the gas-phase reaction MoOF4 + Si(NH2)4 → Mo(OSi(NH2)3)(NH2)F4, second reactant: a molecular model of an amino group; surface modeled: silicon nitride | ωB97X-D3(BJ) | reaction entropy change ΔS at 298 K and a pressure of 1 bar -157.2 J/(mol K) | reaction zero-point energy change ΔE_ZPE 5.3 kJ/mol
wurtzite-type AlN with magnesium substituted on 16.7% and tin on 16.7% of the cation sites, stress-free, one quasi-random Al32Mg8Sn8N48 cell | DFT-LDA | static dielectric constant in the c-plane, strain-clamped 9.09 | ε∥(0) for E ∥ c at fixed strain 10.71
O vacancy with added NH near the interface of amorphous Al2O3 on amorphous InGaZnO4, 5.1 Å into the amorphous Al2O3 from interface 1 | r2SCAN meta-GGA (remark: one site in one model; a metastable level in HSE06; the glass itself may hold the carrier; the passivant doesn't stay bonded at the defect; the same calculation in HSE06 missed its lab check) | (+2/+1) charge transition level above the VBM of amorphous InGaZnO4 0.61 eV
a-HfO2 functionalized with OH at 6.7 groups/nm², C atom (bonded to 3 H and N; one of 8 alike) of intact adsorbed Zr(NMe2)4, coverage 0.84 per nm² | r2SCAN ΔSCF on r2SCAN+rVV10 geometries (remark: not checked against measurements; one small patch, and a learned potential made the glass; at best metastable, as a reacted form is lower; a bond of the surface opens) | ΔEb(C 1s) vs. gas-phase Zr[N(CH3)2]4 (C bonded to 3 H and N) -0.48 eV | C 1s core-level shift in the initial-state approximation, referenced to C with 3 H and one N as bonded neighbors in gaseous Zr[N(CH3)2]4 0.27 eV | final-state (screening) part of the C 1s shift (relative to C bonded to 3 H and N in gaseous Zr(NMe2)4) -0.75 eV
α-Al2O3, copper interstitial, charge 0, spin 1/2, about C1 symmetry, nucleus: O with 4 Al at 1.85 to 2.02 Å, 1.85 Å from the atom with the most spin | HSE06 hybrid DFT (remark: this charge is never the stable one) | ¹⁷O HFC principal value Aii (lowest in magnitude) -26.6 MHz | intermediate-magnitude principal value of the ¹⁷O hyperfine tensor -26.7 MHz | largest-magnitude principal value of the ¹⁷O hyperfine tensor -32.9 MHz | core-polarization contribution to the ¹⁷O isotropic hyperfine coupling constant 0.91 MHz
O2 interstitial in amorphous InGaZnO4 | HSE06 hybrid DFT (remark: a learned potential made the glass; not checked against measurements, and a related check on crystals missed) | std. dev. of the (0/-2) CTL over sites bordering voids 0.18 eV | std. dev. of the (0/-1) CTL over sites bordering voids 0.39 eV | std. dev. of the (-1/-2) CTL over sites bordering voids 0.20 eV
CaPtSb (Pnma, no. 62), r2SCAN structure, axes b < a < c | HSE06 + Boltzmann transport with a constant mean free path (remark: not checked against measurements) | relative resistivity change in a transverse magnetic field (orbital effect, averaged over three axes, B times mean free path of 100 T nm) 1.8 % | relative resistivity change in a transverse magnetic field (orbital effect, averaged over three axes, B times mean free path of 1000 T nm) 45 % | longitudinal orbital MR (three-axis average, field × mean free path = 100 T nm) 0.99 % | longitudinal orbital MR (three-axis average, field × mean free path = 1000 T nm) 22 %
O2 molecule at an interstitial site in amorphous InGaZnO with an In:Ga:Zn ratio of 1:2:1, at a site beside a void where it rests at charge 0 as a triplet O2 molecule, with O bonded to no metal, and O bonded to no metal | HSE06 (relaxed in HSE06) (remark: a learned potential made the glass; not checked against measurements, and a related check on crystals missed; one site in one model; includes a lasting rearrangement of the glass) | effective correlation energy U -0.20 eV
layer of atomic O on the Si-terminated tetragonal WSi2(112) surface, 4.8 O atoms/nm² | BEEF-vdW on rescaled rev-vdW-DF2 geometries (remark: the same calculation in rev-vdW-DF2 missed its lab check on pure metals) | mean adsorption energy per O atom (O taken from gaseous H2O minus H2, negative if exothermic) -1.06 eV
gas-phase dissociative ionization e⁻ + InH3(py) → InH3 + pyridine⁺ + 2 e⁻, py: pyridine | PBE0-D3(BJ)//ωB97X-D3(BJ) (remark: not checked against measurements) | minimum energy thermochemically required for the reaction at 0 K 9.75 eV
a-InGaZnO (In:Ga:Zn = 1:3:6), In atom (neighbours O at 2.05, 2.12, 2.15, 2.25 and 2.27 Å; nearest metal Zn at 3.01 Å; 2.6 Å from the defect) at an O vacancy (charge +1; the missing O was bonded to 3 In and 1 Zn; nearest metals In at 2.3 Å, Zn at 2.5 Å, In at 2.5 Å, In at 2.6 Å and In at 3.0 Å) | HSE06 on r2SCAN geometries (remark: a learned potential made the glass; it may ionize in a larger cell; this form is never the stable one in HSE06) | spin-up minus spin-down s-electron count in the atomic PAW sphere 0.014 electrons | on-site p spin magnetisation within the PAW radius 0.004 electrons | d spin density integrated over the atom's PAW sphere 0.001 electrons
O vacancy with added H and OH near the interface of amorphous SiO2 on amorphous InGaZnO4 (model 2), 1.7 Å into the amorphous SiO2 from interface 1 | r2SCAN meta-GGA (remark: one site in one model; includes a wider rearrangement of the stack; a lower structure may be missing; not checked against measurements) | passivation reaction energy (negative if exothermic) exchanging atoms with H2 molecules and O2 molecules, Fermi level at mid-gap of amorphous InGaZnO4 -4.16 eV | passivation reaction energy (negative if exothermic) from H2O (Fermi level at mid-gap of amorphous InGaZnO4) -1.67 eV
single Ir atom on freestanding pristine monolayer 1H-MoSe2 | r2SCAN+rVV10 (remark: not checked against measurements) | energy barrier for passing through the monolayer from the landing site 1.09 eV | through-sheet diffusion barrier from the deepest site 1.16 eV
dissociative electron attachment to gas-phase MoCl2(CO) producing MoCl2⁻ and CO | B2GP-PLYP-D3(BJ)//ωB97X-D3(BJ) (remark: not checked against measurements; a ground state's spin is unsure) | minimum energy thermochemically required for the reaction at 0 K -1.28 eV
one Ni atom on free-standing monolayer h-BN with a single B vacancy, at 6% biaxial tension, at the transition state for passing through | r2SCAN+rVV10 (remark: the top is a crossing of two electronic states) | distance from the sheet's mid-plane 0.38 Å | net atomic charge of Ni from Bader analysis 1.10 e | Hirshfeld moment on Ni 0.74 μB | total magnetisation 1 μB | minimum Ni–N distance 1.81 Å | deformation energy of the sheet 0.46 eV
gas-phase dissociative electron attachment e⁻ + GaF3(PMe3) → GaF2(PMe3) + F⁻ | B2GP-PLYP-D3(BJ)//ωB97X-D3(BJ) (remark: not checked against measurements) | minimum energy thermochemically required for the reaction at 0 K 2.34 eV